Calculated properties

With ωB97M-V/SMD//B3LYP-D4 with 12 explicit outer waters and a learned potential's vibrations, we obtain for the aqueous conversion of [Zn(NO3)3(H2O)3]⁻ (octahedral, singlet, ligand bound by 3 O) to [Zn(NO3)3(H2O)]⁻ (tetrahedral, singlet, ligand bound by 3 O) (balanced by liquid water; ligand, in any protonation state: nitrate) (remark: not checked against measurements; unsure by about 10 kJ/mol) a standard Gibbs free energy change at 25 °C of 31.0 kJ/mol. Calculations on the aqueous conversion of [Pb(C3H4N2)2(H2O)4]²⁺ (distorted pentagonal pyramidal, singlet, ligand bound by 2 ring N, protonated at ring N ×2) to [Pb(C3H4N2)2(H2O)3]²⁺ (square pyramidal, singlet, ligand bound by 2 ring N, protonated at ring N ×2) (balanced by liquid water; ligand, in any protonation state: pyrazole) with ωB97M-V/SMD//B3LYP-D4 with no outer waters (remark: not checked against measurements) yield a standard Gibbs free energy change at 25 °C of -11.6 kJ/mol.